Calculated properties

| compound | symmetry | theory | remark | result |
|---|---|---|---|---|
| FeGa4Al | I4/mcm | r2SCAN | - | site magnetic moment (max.) 1.74 μ_B; magnetisation μ$_{0M}$ 0.21 T; abs(P(E$_F$)) 34 %; energy of the lowest non-ferromagnetic order relative to the ferromagnetic state 48 meV per magnetic atom |
| quadruple perovskite YCu$_3$Fe$_4$O$_{12}$ | Im$\bar{3}$ | r2SCAN | - | site magnetic moment (max.) 3.35 μ_B; magnetisation μ$_{0M}$ 0.84 T; abs(P(E$_F$)) 83 %; energy of the lowest non-ferromagnetic order relative to the ferromagnetic state 17 meV per magnetic atom |
| Al3 Fe7 | R$\bar{3}$m | r2SCAN | - | site magnetic moment (max.) 2.69 μ_B; magnetisation μ$_{0M}$ 1.63 T; abs(P(E$_F$)) 65 %; energy of the lowest non-ferromagnetic order relative to the ferromagnetic state 24 meV per magnetic atom |
| N2 Y3 | R$\bar{3}$m | r2SCAN | the magnetic order is undecided | site magnetic moment (max.) 0.10 μ_B; magnetisation μ$_{0M}$ 0.02 T; energy of the lowest non-ferromagnetic order relative to the ferromagnetic state 2 meV per magnetic atom |
| Gd1 Hg3 | P6$_3$/mmc | PBEsol | the magnetic order is undecided | site magnetic moment (max.) 6.97 μ_B; magnetisation μ$_{0M}$ 0.90 T; abs(P(E$_F$)) 24 %; energy of the lowest non-ferromagnetic order relative to the ferromagnetic state 1 meV per magnetic atom |
| Ca1 Cl2 Co4 O12 Te4 | C2/c | HSE06+D3 | the magnetic order is undecided | site magnetic moment (max.) 2.60 μ_B; magnetisation μ$_{0M}$ 0.00 T; energy of the lowest non-ferromagnetic order relative to the ferromagnetic state -3 meV per magnetic atom |
| Ba2 H5 Ni1 | P4/nmm | r2SCAN | - | site magnetic moment (max.) 0.73 μ_B; magnetisation μ$_{0M}$ 0.00 T; energy of the lowest non-ferromagnetic order relative to the ferromagnetic state -44 meV per magnetic atom |
| Cu2 Fe2 O5 S2 Sr3 | I4/mmm | r2SCAN | - | site magnetic moment (max.) 3.58 μ_B; magnetisation μ$_{0M}$ 0.00 T; energy of the lowest non-ferromagnetic order relative to the ferromagnetic state -374 meV per magnetic atom |
| Hf3Cu4 | I4/mmm | r2SCAN | the magnetic order is undecided | site magnetic moment (max.) 0.13 μ_B; magnetisation μ$_{0M}$ 0.03 T; abs(P(E$_F$)) 2 % |
| N2 V3 | Pmn2$_1$ | r2SCAN | - | site magnetic moment (max.) 0.55 μ_B; magnetisation μ$_{0M}$ 0.00 T; abs(P(E$_F$)) 0.00 % |
| F5 Mg1 V1 | C2/c | r²SCAN+U | - | site magnetic moment (max.) 1.51 μ_B; magnetisation μ$_{0M}$ 0.00 T; energy of the lowest non-ferromagnetic order relative to the ferromagnetic state -2 meV per magnetic atom |
| B2 Co5 Mn1 Ti2 | P4/mbm | r2SCAN | the magnetic order is undecided | site magnetic moment (max.) 3.31 μ_B; magnetisation μ$_{0M}$ 0.60 T; abs(P(E$_F$)) 57 %; energy of the lowest non-ferromagnetic order relative to the ferromagnetic state 4 meV per magnetic atom |